Computed values

[PBEsol] BaSnO3 in its perovskite form, (111)-oriented film under +2% biaxial strain, space group R-3c, pseudocubic setting with a ≤ b ≤ c (remark: the same calculation in r2SCAN+rVV10 missed its lab check; functionals give different space groups; r2SCAN+rVV10 missed a lab check of how strain shifts anatase's soft mode): soft phonon frequency for polarization along a = 116 cm^-1, soft-mode frequency (E ∥ b) = 116 cm^-1, c-axis soft-mode frequency = 116 cm^-1